DFT results

With PET-OMat-S (machine-learned potential), we obtain for CaPd₄Ge₂ (P4₂/mnm) an elastic stiffness c44 of 48.94 GPa, a Hill-averaged Poisson ratio of 0.359, a longitudinal acoustic velocity (polycrystalline average) of 4.440 km/s, an aggregate shear-wave velocity VS of 2.080 km/s and an elastic Debye temperature θD of 267.8 K.
Calculations on a Heᵢ[0] center in La₁₄AlSn (P4/mmm) (32-atom host supercell, chemical potentials taken from the elemental phases) with rMS-RPBEl (remark: doubtful: it includes the strain energy of another functional's geometry) yield a ΔEf of 1.5 eV.
With DFT-HSE06, we obtain for a Pd(Al) center (next to 9 Al and 3 Mn) in γ2-Mn₅Al₈ (R3m) (1 out of 16) a density of states within about 0.4 eV of the Fermi energy of 0.373 states/eV per atom, a near-EF spin polarization of -21.67 %, a cell spin magnetic moment of 35.62 μB and a highest spin moment of any atom of 4.053 μB.
With DFT-HSE06, we obtain for a v(Ni)[0] center (next to 3 Au, 3 Bi, 2 In and 6 Ni) in Ni₃AuInBi (P3m1) (36-atom host supercell, chemical potentials taken from the elemental phases) (remark: doubtful: it includes the strain energy of another functional's geometry) a ΔEf of -0.4 eV.
With DFT-r2SCAN, we obtain for a sheet of NbS2H (R3m) (3 layers) (remark: doubtful) an electron affinity of 4.3 eV.
With r2SCAN+D3(BJ)-ATM, we obtain for a v(In)[0] center in SrInGeH (P3m1) (36-atom supercell) a theoretical widest band gap in the vicinity of the Fermi level of 0.686 eV and a theoretical energy separation between the highest filled and lowest empty states of 0.000 eV.
Calculations on the (101) Hf₃Si₂ surface (P4/mbm) (slab thickness = 6.4 Å) with DFT-HSE06 yield a work function of 3.7 eV.
Calculations on a (110) film of TiRuRhZn (about 9 Å thick) with vdW-DF-cx yield a work function of 4.4 eV.